ωB97M-V//PBE0-D3(BJ) predicts that the gas-phase reaction AsCl2(hmds) → AsCl2 + hmds (hmds: bis(trimethylsilyl)amido) (remark: not checked against measurements) has a bond dissociation enthalpy at 298 K of 311.0 kJ mol⁻¹, a G(products) − G(reactants) at 298 K and 1 bar of 245 kJ mol⁻¹, a G(products) − G(reactants) at 500 K and 1 bar of 200 kJ mol⁻¹ and a G(products) − G(reactants) at 700 K and 1 bar of 157 kJ mol⁻¹.

PBE0-D3(BJ) predicts that the gas-phase reaction Cr(vtms)(CO)5 → Cr(CO)5 + SiMe3(vinyl) (vtms: vinyltrimethylsilane) (remark: this method missed its lab check) has a bond dissociation enthalpy at 298 K of 116.2 kJ mol⁻¹ and a ΔrS(298 K, 1 bar) of 194 J/(mol K).

ωB97M-V//PBE0-D3(BJ) predicts that the gas-phase reaction AsFCl2 → AsCl2 + F has a bond dissociation enthalpy at 298 K of 438.6 kJ mol⁻¹, a G(products) − G(reactants) at 298 K and 1 bar of 398 kJ mol⁻¹, a G(products) − G(reactants) at 500 K and 1 bar of 371 kJ mol⁻¹ and a G(products) − G(reactants) at 700 K and 1 bar of 343 kJ mol⁻¹.

ωB97M(2)//PBE0-D3(BJ) predicts that the gas-phase reaction Ga(OEt)3 → Ga(OEt)2 + OEt (remark: not checked against measurements) has a bond dissociation enthalpy at 298 K of 373.4 kJ mol⁻¹.

ωB97M-V//PBE0-D3(BJ) gives the gas-phase reaction WCl4(OiPr)2 → WCl3(OiPr)2 + Cl (remark: the functionals disagree widely) a bond dissociation enthalpy at 298 K of 234.9 kJ mol⁻¹, a G(products) − G(reactants) at 298 K and 1 bar of 187 kJ mol⁻¹, a G(products) − G(reactants) at 500 K and 1 bar of 155 kJ mol⁻¹ and a G(products) − G(reactants) at 700 K and 1 bar of 123 kJ mol⁻¹.

r²SCAN-D4//PBE0-D3(BJ) gives the gas-phase reaction Se(SH)2 → Se(SH) + SH (remark: not checked against measurements) a bond dissociation enthalpy at 298 K of 211.2 kJ mol⁻¹.

PBE0-D3(BJ) gives the gas-phase reaction CrI → Cr + I a bond dissociation enthalpy at 298 K of 249.7 kJ mol⁻¹ and a ΔrS(298 K, 1 bar) of 85 J/(mol K).

PBE0-D3(BJ) gives the gas-phase reaction SrCp2 → SrCp + Cp (remark: not checked against measurements) a bond dissociation enthalpy at 298 K of 364.1 kJ mol⁻¹ and a ΔrS(298 K, 1 bar) of 173 J/(mol K).

PBE0-D3(BJ) predicts that the gas-phase reaction Ba(Me-amd)2 → Ba(Me-amd) + Me-amd (Me-amd: N,N'-dimethylacetamidinato) (remark: not checked against measurements) has a bond dissociation enthalpy at 298 K of 356.8 kJ mol⁻¹ and a ΔrS(298 K, 1 bar) of 179 J/(mol K).

CCSD(T)//PBE0-D3(BJ) predicts that the gas-phase reaction Os(PF3)3 → Os(PF3)2 + PF3 (remark: a ground state's spin is unsure) has a bond dissociation enthalpy at 298 K of 187.1 kJ mol⁻¹.

ωB97M-V//PBE0-D3(BJ) gives the gas-phase reaction Ta(SiH3)F4 → Ta(SiH3)F3 + F a bond dissociation enthalpy at 298 K of 572.5 kJ mol⁻¹, a G(products) − G(reactants) at 298 K and 1 bar of 526 kJ mol⁻¹, a G(products) − G(reactants) at 500 K and 1 bar of 494 kJ mol⁻¹ and a G(products) − G(reactants) at 700 K and 1 bar of 462 kJ mol⁻¹.

r²SCAN-D4//PBE0-D3(BJ) gives the gas-phase reaction CuCp(NMe3) → CuCp + NMe3 (remark: this method missed its lab check) a bond dissociation enthalpy at 298 K of 171.0 kJ mol⁻¹.

CCSD(T)//PBE0-D3(BJ) predicts that the gas-phase reaction Pt(CO)3(NH3) → Pt(CO)2(NH3) + CO (remark: not checked against measurements) has a bond dissociation enthalpy at 298 K of 50.5 kJ mol⁻¹.

CCSD(T)//PBE0-D3(BJ) predicts that the gas-phase reaction Bi(OH) → Bi + OH (remark: not checked against measurements) has a bond dissociation enthalpy at 298 K of 255.8 kJ mol⁻¹.

PBE0-D3(BJ) predicts that the gas-phase reaction Cu(nacnac)(CO) → Cu(nacnac) + CO (nacnac: N,N'-dimethyl-2,4-pentanediiminato) (remark: this method missed its lab check) has a bond dissociation enthalpy at 298 K of 140.9 kJ mol⁻¹ and a ΔrS(298 K, 1 bar) of 151 J/(mol K).

ωB97M-V//PBE0-D3(BJ) predicts that the gas-phase reaction Hf(SiCl3)Cl3 → HfCl3 + SiCl3 (remark: not checked against measurements) has a bond dissociation enthalpy at 298 K of 265.1 kJ mol⁻¹, a G(products) − G(reactants) at 298 K and 1 bar of 212 kJ mol⁻¹, a G(products) − G(reactants) at 500 K and 1 bar of 173 kJ mol⁻¹ and a G(products) − G(reactants) at 700 K and 1 bar of 134 kJ mol⁻¹.